First-principles data

With a learned potential, on slabs that it relaxed and DFT didn't, we obtain for tetragonal Sc₁₁Ge₁₀ (I4/mmm, tetragonal) a mean surface energy of the equilibrium shape, from slabs that a learned potential relaxed and DFT didn't of 1.44 J/m², a share of the equilibrium shape on its main form of face, from slabs that a learned potential relaxed and DFT didn't of 20 %, a flatness of the equilibrium shape, from slabs that a learned potential relaxed and DFT didn't of 1.083, an elongation of the equilibrium shape, from slabs that a learned potential relaxed and DFT didn't of 1 and a sphericity of the equilibrium shape, from slabs that a learned potential relaxed and DFT didn't of 0.98.
Calculations on tetragonal ordered CuIn₀.₅Al₀.₅S₂ (I4̄2m, tetragonal) with r²SCAN yield a magnetic moment of 0.00 μB per atom.